First-principles data

Formula, Space group, System, Functional, Result
tetragonal Co2HfSi2, #139, at 4 GPa, DFT-LDA, density of electronic states g(E) within roughly 0.2 eV on either side of the Fermi level 0.463 states/eV per atom
tetragonal Ti4Al, #87, same cell size and shape as Zr4Al, r²SCAN+D3(BJ), density of electronic states g(E) within roughly 0.2 eV on either side of the Fermi level 1.115 states/eV per atom; spin polarisation near the Fermi level 6.87 %; largest single-site spin moment (m_max) 0.463 μB